Simulation summary

DFT-r2SCAN run on CdGaIO6 (No. 163) finished: field gradient Vzz (Cd) = -2.10 ×10²¹ V/m², field gradient's asymmetry (Cd) = 0.00, field gradient Vzz (Ga) = 2.47 ×10²¹ V/m², field gradient's asymmetry (Ga) = 0.00, quadrupole coupling size (Ga) = 10.2 MHz, highest NQR line (Ga) = 5.11 MHz
r²SCAN+rVV10 run on CH3ON5 (No. 9) finished: nearest neighbours (H–N) = 1.02 Å, nearest neighbours (N–N) = 1.28 Å, nearest neighbours (O–N) = 1.31 Å, nearest neighbours (C–N) = 1.32 Å
DFT-r2SCAN run on Ti8CoGa2 (No. 71) finished: mean Bader basin volume (Ti) = 13.5 Å³, mean Bader basin volume (Co) = 22.1 Å³, mean Bader basin volume (Ga) = 23.7 Å³
DFT-r2SCAN run on HfTiC (No. 156) finished: nearest neighbours (Ti–C) = 2.14 Å, nearest neighbours (Hf–C) = 2.26 Å
DFT-r2SCAN run on Ac2MgSnO6 (No. 14) finished: mean Bader charge (Mg) = 1.76 e, mean Bader charge (Ac) = 2.27 e, mean Bader charge (Sn) = 2.51 e, mean Bader charge (O) = -1.47 e
DFT-r2SCAN run on GdPtCrO6 (No. 163) finished: nearest neighbours (Cr–O) = 1.88 Å, nearest neighbours (Pt–O) = 1.98 Å, nearest neighbours (Gd–O) = 2.33 Å
DFT-r2SCAN run on MgV4S8 (No. 2) finished: field gradient Vzz (Mg) = -0.78 ×10²¹ V/m², field gradient's asymmetry (Mg) = 0.58, quadrupole coupling size (Mg) = 3.76 MHz, highest NQR line (Mg) = 1.07 MHz
DFT-r2SCAN run on Y2Ni5B4 (C2/m) finished: volume = 11.8 Å³ per atom
DFT-r2SCAN run on SrPdSn (No. 189) finished: nearest neighbours (Pd–Sn) = 2.87 Å, nearest neighbours (Sr–Pd) = 3.16 Å
DFT-r2SCAN run on ZrCoGe (No. 189) finished: resistivity times mean free path along worst axis = 62.2 ×10⁻¹⁶ Ω m²
DFT-r2SCAN run on LiLa2Ge4Si2 (No. 65) finished: nearest neighbours (Li–Ge) = 2.42 Å, nearest neighbours (Si–Si) = 2.44 Å, nearest neighbours (La–Ge) = 3.12 Å
r²SCAN+rVV10 run on GeTeSe (No. 71) finished: permittivity at 633 nm (ε1) = 12, permittivity at 633 nm (ε2) = 4.4
r²SCAN+rVV10 run on Rb4Y3HfS8 (R-3m) finished: states at Fermi level with spin-orbit coupling = 0.30 per eV per atom, cohesive energy with spin-orbit coupling = 4.97 eV/atom
DFT-r2SCAN run on CaAg7Zn5 (No. 44) finished: interband ε2 (3 eV) = 4.2, interband ε2 (5 eV) = 4.4
DFT-r2SCAN run on Sr5Ge4 (No. 12) finished: electrons per atom (filled shells, Ge 4s) = 1.6, band centre from the Fermi level (filled shells, Ge 4s) = -8.22 eV, electrons per atom (filled shells, Ge 4p) = 3.7, band centre from the Fermi level (filled shells, Ge 4p) = -2.06 eV
DFT-HSE06 run on Pu2BrCl4 (No. 166) finished: theoretical band gap = 0.00 eV